Simulation summary

Crystal	Space group	System	Method	Remark	Electron affinity χ [eV]
ordered NiSe₁.₅S₀.₅	-	two-dimensional structure	DFT-r2SCAN	-	5.09
α-gadolinium sesquisulfide	-	(001) slab, film 22.6 angstroms in thickness	DFT-HSE06	-	3.38
PtS2	R-3m	sheet, 2 layers	DFT (LDA)	-	4.91
CaOBr	C2/m, monoclinic	two-dimensional structure, 3-layer-thick film	HSE06+D3	-	3.47
ZnSbI	Cmcm, orthorhombic	two-dimensional structure, 1 ML	TASK	-	3.51
Ag₃AsSe₄	Pmn2₁, orthorhombic	(100) slab, film 4.0 angstroms in thickness	DFT-HSE06	-	4.49
ordered In₀.₇₅Ga₀.₂₅P	I-42m, tetragonal	(100) slab, film 5.8 angstroms in thickness	DFT (LDA)	-	4.31
Al5P3As2	C2	(100) surface, 17.6 Å film	HLE17	-	5.24
ordered Cd₀.₂Hg₀.₂Zn₀.₆Te	R3m, rhombohedral	(11-20) slab, film 6.6 angstroms in thickness	HISS	-	3.46
AcFI2	-	Br substituting for I in a sheet, 1 in 18	r2SCAN+D4	-	3.06
ordered Sn₀.₅Ge₀.₅Se₂	P2₁/m, monoclinic	two-dimensional structure, 1 ML	HSE06+D3	-	5.35
YScCTe	P6₃mc, hexagonal	(11-20) slab, film 7.3 angstroms in thickness	GAM	-	3.28
Sb₆SSe₃Te₅	Cm, monoclinic	two-dimensional structure, 1 ML	r2SCAN+D4	doubtful	4.37
TlF (thallium fluoride)	Pmmn, orthorhombic	(010) slab, film 4.4 angstroms in thickness	DFT-PBEsol	-	2.44
MgGaAs	C2, monoclinic	(001) slab, film 15.0 angstroms in thickness	r2SCAN+D3(BJ)-ATM	doubtful: the cell's symmetry or starting geometry may have kept it from a lower structure	3.05
Al2SiS	I-42d	(110) surface, 3.9 Å film	DFT-r2SCAN	-	3.72